aqueous-phase deprotonation reaction [Mg(NH3)(H2O)5]²⁺ → [Mg(NH3)(OH)(H2O)4]⁺ + H⁺
functional: PBE0-D3(BJ)/SMD//B3LYP-D4 with 12 explicit outer waters
remark: the same calculation in ωB97M-V/SMD missed its lab check; the method's mean absolute error on like measurements is 2.2 log units
−log₁₀ K_a (T = 25 °C): 6.7

aqueous equilibrium [Bi(NH3)2(H2O)6]³⁺ ⇌ [Bi(NH3)2(OH)(H2O)3]²⁺ + 2 H2O + H⁺
functional: ωB97M-V/SMD//B3LYP-D4 with 12 explicit outer waters plus a DLPNO-CCSD(T) correction found without them
remark: the same calculation in ωB97M-V/SMD missed its lab check; the method's mean absolute error on like measurements is 1.9 log units
−log₁₀ K_a (T = 25 °C): 0.7

ionization equilibrium [Ni(H2PO4)(H2O)5]⁺ ⇌ H⁺ + [Ni(HPO4)(H2O)5] in aqueous media, ligand, in any protonation state: phosphate
functional: PBE0-D3(BJ)/SMD//B3LYP-D4 with 12 explicit outer waters
remark: the same calculation in ωB97M-V/SMD missed its lab check; the method's mean absolute error on like measurements is 2.2 log units
−log₁₀ K_a (T = 25 °C): 2.3

the aqueous equilibrium [Ni(H2O)6]²⁺ ⇌ [Ni(OH)(H2O)5]⁺ + H⁺
functional: PBE0-D3(BJ)/SMD//B3LYP-D4 with no outer waters and a literature proton hydration energy
remark: the same calculation in ωB97M-V/SMD missed its lab check; the method's mean absolute error on like measurements is 4.1 log units
−log₁₀ K_a (T = 25 °C): 10.7

dissociation of [Fe(C6H5N3)(H2O)5]³⁺ into [Fe(C6H5N3)(OH)(H2O)4]²⁺ and H⁺ in water, ligand, in any protonation state: benzotriazole
functional: PBE0-D3(BJ)/SMD//B3LYP-D4 with 12 explicit outer waters
remark: the same calculation in ωB97M-V/SMD missed its lab check; the method's mean absolute error on like measurements is 2.2 log units; a structure keeps a stray imaginary mode
−log₁₀ K_a (T = 25 °C): 0.7

the aqueous equilibrium [FeCl(H2O)5]⁺ ⇌ [FeCl(OH)(H2O)4] + H⁺
functional: PBE0-D3(BJ)/SMD//B3LYP-D4 with no outer waters and a literature proton hydration energy
remark: the same calculation in ωB97M-V/SMD missed its lab check; the method's mean absolute error on like measurements is 4.1 log units
−log₁₀ K_a (T = 25 °C): 11.7

ionization equilibrium [Ir(OH)2(H2O)4]⁺ ⇌ H⁺ + [Ir(OH)3(H2O)3] in aqueous media
functional: LC-ωPBE-D3(BJ)/SMD//B3LYP-D4 with no outer waters and a literature proton hydration energy
remark: the same calculation in ωB97M-V/SMD missed its lab check; the method's mean absolute error on like measurements is 4.1 log units
−log₁₀ K_a (T = 25 °C): 7.4

aqueous-phase deprotonation reaction [Cu(C2H8N2)(H2O)3]²⁺ → [Cu(C2H8N2)(OH)(H2O)2]⁺ + H⁺, ligand, in any protonation state: ethylenediamine
functional: ωB97M-V/C-PCM//B3LYP-D4 with no outer waters and a literature proton hydration energy
remark: the same calculation in ωB97M-V/SMD missed its lab check
−log₁₀ K_a (T = 25 °C): 4.4